Calculated properties

With DFT (PBEsol), we obtain for NiCuSi2 (space group Pmn21) a density of states within about 0.2 eV of the Fermi energy of 0.398 states/eV per atom.